DFT results

We ran r²SCAN on tetragonal Mg3ZrCd4 [P4/mmm] and found that its states at the Fermi level is 0.35 per eV per atom.